DFT results

crystal	symmetry	case	method	remark	result
perovskite CdZrO3	-	stress-free, space group R3c, pseudocubic axes a ≤ b ≤ c	LDA	the same calculation in PBEsol on the r2SCAN+rVV10 structure missed its lab check	optical permittivity along a 5.19; optical permittivity along b 5.19; optical permittivity along c 5.19
AbA BcB-stacked WS2 bilayer at 0° twist	-	0.5 GPa out-of-plane compression, bottom-to-top site notation, anions capitalized	LDA	not checked against measurements	interlayer spacing between the facing atomic planes 2.875 Å; electrostatic potential step (vacuum above minus below) -90.0 mV; interlayer shear mode of rigid layers 21.5 cm-1; interlayer breathing mode of rigid layers 32.9 cm-1; splitting of the top two valence bands at K 104 meV; mean electrostatic potential at the upper layer's atoms minus the lower's -88.2 mV
non-crystalline SiO2	-	one Xe atom	r2SCAN on r2SCAN+rVV10 geometries	not checked against measurements; a learned potential made the glass	barrier to permeation (highest point of the easiest path through the glass, relative to the free gas, median over 5 cells) 2.82 eV; barrier to diffusion (highest point of the easiest path through the glass, relative to the lowest site, median over 5 cells) 2.76 eV
gas-phase electron–ZrH2Cl2 collision process yielding the ZrH2Cl⁺ fragment ion, a neutral Cl atom and 2 free electrons	-	-	ωB97M-V//ωB97X-D3(BJ)	not checked against measurements	thermochemical threshold energy at 0 K 12.69 eV
bare Pt(111)	-	one impact of a neutral 6.8 eV Xe atom, incident at 30° from the normal, on a line that passes 1.27 Å from Pt at the top and 1.59 Å from Pt at the top, slab at 0 K, at the moment of the greatest force on the projectile	RPBE on r2SCAN geometries	not checked against measurements; one trajectory, not a mean	potential energy (relative to the slab at rest and the projectile far away) 4.36 eV
CH3CH2C(O)CHCHCHCH* → CH3CH2C(O)CCHCHCH* + H* on Co(0001)	-	-	RPBE//rev-vdW-DF2	-	activation barrier from the adsorbed reactant 0.67 eV
interstitial H in a stack of orthorhombic Hf0.5Zr0.5O2 between TiN(111) electrodes with 5.6 more O per nm²	-	depth in electrode 2.6 Å (from interface 1), sheet density 6.3×10¹³ cm⁻²	r2SCAN	one site in one model; not checked against measurements	formation energy at the electrode's Fermi level (against H2 molecules) 2.14 eV
copper–technetium neutral-atom pair in isolation	-	lowest-energy state found, separate α and β spatial orbitals	scalar-relativistic r2SCAN	-	net number of unpaired spins (0.3 Å apart) 2; net number of unpaired spins (0.35 Å apart) 2; net number of unpaired spins (0.4 Å apart) 0.00; net number of unpaired spins (0.45 Å apart) 0.00; net number of unpaired spins (0.5 Å apart) 2; net number of unpaired spins (0.6 Å apart) 2
titanium disilicide	Fddd, No. 70	free-standing (001) slab, 0.64 nm thick,, slab of 3 atomic planes plus an ordered array of 5.1 nitrogen adatoms per nm² on the upper face, indexed with a shortest and c longest	PBEsol on rescaled r2SCAN geometries	not checked against measurements	adsorption energy per N atom (against ½ N2, negative if bound, without zero-point energy) -1.57 eV
amorphous InGaZnO4	-	O atom (bonded to 1 In and 2 Ga; 3.85 Å from the defect) at interstitial H (charge +1; as a hydroxyl; nearest metals In at 2.5 Å, In at 2.7 Å, Ga at 2.7 Å, Ga at 2.9 Å and In at 3.1 Å)	r2SCAN	not checked against measurements; a learned potential made the glass; without the cell's charged background, about 0.2 eV higher per unit of positive charge; with the core hole its sign may differ	initial-state O 1s binding-energy shift (relative to its element's mean in the defect-free film) -0.04 eV; initial-state O 1s binding-energy shift (relative to the same atom without the defect) 0.17 eV
polar orthorhombic (Pca21) HfO2	-	(011) film at -2% biaxial strain, lowest unconstrained path found for polarization reversal in 32 formula units	r2SCAN+rVV10	not checked against measurements; the path passes a structure below both polar states	switching barrier 23.9 meV per formula unit
SiC	F-43m	C vacancy at the C core of the Lomer edge dislocation, Burgers vector 1/2⟨110⟩, line along ⟨110⟩, glide plane (001), core structure: 5/7 ring, one defect per 12.3 Å of line	HSE06 on r2SCAN geometries	the same calculation in r2SCAN missed its lab check in Si; the crystal between the cell's cores is strongly sheared	binding energy to the dislocation (positive if they attract, charge +2) 1.46 eV; binding energy to the dislocation (positive if they attract, charge +1) 1.76 eV; binding energy to the dislocation (positive if they attract, charge 0) 2.03 eV
wurtzite-type GaN with calcium substituted on 8.33% and hafnium on 8.33% of the cation sites	-	(0001) growth plane, 0% biaxial strain, one quasi-random Ga40Ca4Hf4N48 simulation cell, free of domain walls	r2SCAN	the same calculation in r2SCAN+rVV10 missed its lab check	piezoelectric constant d33,f of a clamped film (along its normal) 3.56 pm/V
gas-phase dissociative ionization e⁻ + ZnEt(iPr) → ZnEt⁺ + iPr + 2 e⁻	-	-	ωB97M-V//ωB97X-D3(BJ)	not checked against measurements	thermochemical threshold energy at 0 K 9.56 eV
the gas-phase protolysis Ir(EtCp)(chd) + HI → Ir(chd)I + EtCpH	-	EtCpH: 1-ethylcyclopentadiene, chd: 1,3-cyclohexadiene	PBE0-D3(BJ)//ωB97X-D3(BJ)	the same calculation in ωB97M-V missed its lab check on activation energies; the saddle lies below the separated products	activation enthalpy at 298 K (from separated reactants, singlet path) 65.1 kJ/mol
gas-phase ion-pair formation e⁻ + ZnMeF → ZnF⁻ + CH3⁺ + e⁻	-	-	PBE0-D3(BJ)//ωB97X-D3(BJ)	not checked against measurements	thermochemical threshold energy at 0 K 11.28 eV
(NH2 + H)/Si(100)-(2×1) (one pair per dimer, all NH2 on one side of the row)	-	surface N atom (bonded to 2 H and Si, and to Hf of the adsorbate; 0.1 Å above the adsorbate-free surface's top heavy atom) beside the adsorbed product of the step N-H* + HfCl4 → N-HfCl3* + HCl, at a coverage of 0.85/nm²	r2SCAN+rVV10	the product may have lower forms	bond length N-H 1.02 Å; bond length N-Si 1.83 Å; bond length N-Hf (to the adsorbate) 2.35 Å
amorphous indium-zinc oxide (2:1 In:Zn)	-	Zn atom (neighbours O at 1.93, 2.02 and 2.03 Å; H at 1.63 Å; nearest metal Zn at 2.88 Å; 1.63 Å from the defect) at interstitial H (charge -1; as H on metal; nearest metals Zn at 1.6 Å, In at 2.1 Å, In at 3.1 Å, In at 3.6 Å and Zn at 3.6 Å)	r2SCAN ΔSCF	not checked against measurements; a learned potential made the glass; usually not the lowest form at this charge; without the cell's charged background, about 0.2 eV higher per unit of positive charge	core-level Zn 2p binding-energy shift (relative to its element's mean in the defect-free film) -0.14 eV
initially bare α-Al2O3(0001) with 5.1 × 10¹⁴ O atoms/cm² each replaced by 2 Br	-	reaction O(surface) + Br2(g) → 2 Br(surface) + 1/2 O2(g), periodic surface cell, 1.37 nm² in area	RPBE//r2SCAN+rVV10	not checked against measurements; a rebuilt layer, which a real surface needn't reach	mean reaction energy (from zero up to this coverage) 0.88 eV
H interstitial in 2:1:2 (In:Ga:Zn) amorphous In-Ga-Zn oxide	-	S3 (161-atom structural model)	r2SCAN	a learned potential made the glass; not checked against measurements	mean energy over all O sites, relative to the most stable form found (charge +1) 0.75 eV; standard deviation of the energy over all O sites (charge +1) 0.38 eV
gaseous CHCl2I	-	name: dichloroiodomethane	CCSD(T)//ωB97X-D3(BJ)	-	vertical ionization energy 9.85 eV; adiabatic ionization energy 9.80 eV
amorphous indium-gallium oxide (3:1 In:Ga)	-	O atom (neighbours In at 1.99 Å (which has 4 O), In at 2.05 Å (5 O), In at 2.13 Å (6 O); 2.01 Å from the defect) at an O vacancy (charge +2; the missing O was bonded to 3 In; nearest metals In at 2.2 Å, In at 2.3 Å, In at 2.3 Å, In at 3.6 Å and In at 3.6 Å)	r2SCAN with a full core hole	such values missed their lab check; a learned potential made the glass	shift of the onset of the O K-edge absorption (relative to the same atom without the defect) 0.13 eV; shift of the centroid of the O K-edge absorption (relative to the same atom without the defect) 0.41 eV
a Si dangling bond (backed by two Si and one O) near the interface of SiO2 on Si(001)	-	1.2 Å into the Si from interface 1, total charge 0, reaction: Si• + NH3 → Si-NH2 + H	r2SCAN+rVV10	one path at one site in one model; the released atom ends up bonded, not free; an end point may not be fully relaxed; more than one step, with one saddle converged; not checked against measurements	energy of the transition state relative to the neutral dangling bond alone and NH3 in the gas 0.06 eV
elementary step CH3NC(CH3)O* + O* → CH3C(O)NCH2* + OH* on Rh(111)	-	-	optB88-vdW//rev-vdW-DF2	the same calculation in rev-vdW-DF2 missed its lab check	activation barrier from the separately adsorbed reactants 1.50 eV